{"formula": "7-ML MoSe₂ with AbA/BcB/CaC/AbA/BcB/CaC/AbA interlayer registry", "case": "sites labeled bottom to top, uppercase for anions and lowercase for cations", "xc": "DFT-LDA", "remark": "not checked against measurements", "a (constrained to the monolayer lattice constant aML) [Å]": 3.244, "ΔV (top vacuum − bottom vacuum) [mV]": -416.2, "out-of-plane 2D polarization (positive upward) [pC/m]": -3.685}
{"formula": "gaseous SiF3(py)", "case": "name: trifluoro(pyridine)silicon", "xc": "ωB97M-V//ωB97X-D3(BJ)", "remark": "not checked against measurements", "AEA (anion consists of loosely bound fragments) [eV]": 1.21}
{"formula": "otherwise hydrogen-terminated 4H-SiC(0001̄) surface with steps one bilayer high", "case": "reaction BH3(g) → BH2* + H* (dissociative adsorption; BH2 goes to the C atom and H to the Si atom) at an atom of a step's edge and a top atom bonded to it (bare Si and bare C), 2.62 nm² surface cell", "xc": "HSE06-D3(BJ)//r²SCAN+rVV10", "remark": "r2SCAN+rVV10 missed its lab check on barriers", "activation energy from the adsorbed state [eV]": 0.06, "ETS − E(separated reactants) [eV]": -2.12, "reverse barrier [eV]": 1.33}
{"formula": "gas-phase ion-pair formation e⁻ + GaMeCl2 → GaMeCl⁺ + Cl⁻ + e⁻", "xc": "ωB97M-V//ωB97X-D3(BJ)", "remark": "not checked against measurements", "thermochemical onset at 0 K [eV]": 7.75}
{"formula": "pseudomorphic Nb/Al(110)", "case": "1 ML coverage", "xc": "r²SCAN+rVV10", "electron work function [eV]": 4.22, "d_min(first layer–Al_sub) [Å]": 2.71, "magnitude of the Hirshfeld spin moment per top-layer atom [μB]": 0.68, "top-layer d-band center, εd − EF [eV]": 0.49}
{"formula": "transfer of N(CH₃)₂ from adsorbed Al(N(CH₃)₂)Cl to the Al-terminated RuAl(100) surface leaving adsorbed AlCl", "xc": "harmonic transition-state theory on r²SCAN+rVV10//rev-vdW-DF2", "remark": "the same calculation in rev-vdW-DF2 missed its lab check on barriers", "log10(k1/s⁻¹), forward step, T = 200 °C": -1.2, "log10(k1/s⁻¹), forward step, T = 300 °C": 1.3, "log10(k1/s⁻¹), forward step, T = 400 °C": 3.1, "base-10 logarithm of the per-site reverse rate constant in s⁻¹ at 300 °C and unit coverages": 10.8}
{"formula": "the gas-phase dissociative electron attachment e⁻ + GaH2(OSiMe3) → GaH(OSiMe3)⁻ + H", "xc": "CCSD(T)//ωB97X-D3(BJ)", "remark": "not checked against measurements", "thermochemical onset at 0 K [eV]": 1.63}
{"formula": "splitting of chemisorbed SiCl₂F₂ into adsorbed SiClF₂ and a chlorine adatom on Si-terminated WSi₂(112) with the tetragonal structure", "xc": "r²SCAN+rVV10//rev-vdW-DF2", "remark": "the same calculation in rev-vdW-DF2 missed its lab check; the saddle is mainly another motion than the bond's breaking", "Ea from the adsorbed reactant [eV]": 0.47, "saddle-point energy with respect to the gaseous reactant [eV]": 0.13}